Formula	Symmetry	System	Functional	Remark	Result	measured
chalcopyrite GaAlAs2	I-42d	-	HSEsol	-	cell volume per atom 22 Å^3/atom	-
BaSrHgSn	P4/nmm	carriers: holes	PBEsol, with HSE06's band energies	-	magnitude of the Seebeck coefficient at a hole concentration of 10¹⁸ cm⁻³ in that model 440 μV K⁻¹; hole density-of-states effective mass (HSE06 bands) 0.87 mₑ	-
osmium diphosphide	Cmce	-	rev-vdW-DF2	-	formation energy -0.2 eV/atom	OsP2 (Pnnm): formation enthalpy = -33 kcal/mol (298 K)
RbTlCdSe3	Cmcm	-	r2SCAN+rVV10	-	cell volume per atom 29 Å^3/atom	-
LaB2C2	P4/mbm	-	r²SCAN	-	formation energy -0.5 eV/atom	-
Ni2RhIr2	Cm	-	r2SCAN+rVV10	-	net magnetic moment μ 0.0 Bohr magnetons per atom	-
Gd3PSe3	Pm-3m	temperature: 300	Boltzmann equation in r2SCAN	without scattering by spins	r²SCAN-calculated mean κph at room temperature 5.7 W m-1 K-1; lowest principal lattice thermal conductivity at room temperature from the phonon Boltzmann equation with r2SCAN force constants 5.75 W m-1 K-1; anisotropy factor κ_lat(max)/κ_lat(min) at room temperature from the BTE with the r2SCAN meta-GGA 1.00	-
beryllium arsenide	Ia-3	-	r²SCAN	-	B0 84 GPa	-
PaMn2	P6_3/mmc	-	r²SCAN	-	B0 72 GPa	-
LaMgZnNbN4	P1	-	r²SCAN	-	net magnetic moment μ 0.0 Bohr magnetons per atom	-
Gd3ScO6	Cmc2_1	-	r²SCAN	-	cell volume per atom 14 Å^3/atom	-
InAsS4	I-4	-	r²SCAN	-	net magnetic moment μ 0.0 Bohr magnetons per atom	-
orthorhombic lanthanum pentaphosphate	-	-	r²SCAN	-	cell volume per atom 13 Å^3/atom	-
Zr2Ta2O9	P2/m	-	HSE06	-	calculated minimum vertical gap between the valence and conduction bands 4.96 eV	-
bismuth copper oxytelluride	P4/nmm	-	r²SCAN	-	cell volume per atom 20 Å^3/atom	-
RbSc2F7(130) slab	Cmmm	-	r²SCAN	-	surface energy 0.5 J/m2	-